Simulation summary

Q: What does GGA-PBEsol give for a silicon substitutional on aluminum in La₂FeAlO₆ in No. 12 (1 of 4 replaced) (remark: not the ground state)?
A: The substitution energy is 0.42 eV.

Q: What does HSE06 hybrid DFT give for MnFe₆Ga in No. 187 (remark: doubtful)?
A: The atomic volume is 13.5 Å³/atom.

Task: estimate the GGA-PBEsol result for Pt₄NiCu₄ in No. 139.
Answer: stiffness matrix element C33 260.3 GPa, stiffness matrix element C44 99.63 GPa, VRH Poisson's ratio 0.366, polycrystalline longitudinal sound velocity 4.496 km/s, transverse sound velocity vt of the polycrystalline aggregate 2.065 km/s and Debye temperature derived from elastic moduli 294.3 K

Task: estimate the GGA-PBEsol result for NbIr5 in P2/m.
Answer: calculated bandgap energy 0.00 eV